{"compound": "H in Rh with 2000 ppm of Ir impurities (+0.75 GPa, 150 °C)", "method": "PBE with harmonic solubility and trapping", "remark": "positive pressure is hydrostatic tension", "log10 of the apparent solubility constant in mol/(m³ Pa^(1/2))": -2.84}
{"compound": "H in Mo–1000 ppm Rh at 100 °C", "method": "PBE with harmonic solubility and trapping", "log10 of the apparent solubility constant in mol/(m³ Pa^(1/2))": -7.34}
{"compound": "H in Pd (200 ppm vacancies, 25°C, +0.6 GPa)", "method": "PBE with harmonic solubility and trapping", "remark": "positive pressure is hydrostatic tension", "log10 of the apparent solubility constant in mol/(m³ Pa^(1/2))": 3.07}
{"compound": "D in W–20 ppm Ru at 300 °C", "method": "PBE with harmonic solubility and trapping", "log10 of the apparent solubility constant in mol/(m³ Pa^(1/2))": -9.04}
{"compound": "H in Rh with 10000 ppm of In impurities (+1.2 GPa, 141 °C)", "method": "PBE with harmonic solubility and trapping", "remark": "positive pressure is hydrostatic tension", "log10 of the apparent solubility constant in mol/(m³ Pa^(1/2))": -2.75}